DFT results

| crystal | symmetry | functional | calculated largest gap near E$_F$ [eV] | calculated occupied-unoccupied gap [eV] | largest atomic spin magnetic moment [μ_B] |
|---|---|---|---|---|---|
| Co1 O6 Sc2 Sn1 | R3, #146 | HSE06 | 3.977 | 3.977 | 2.688 |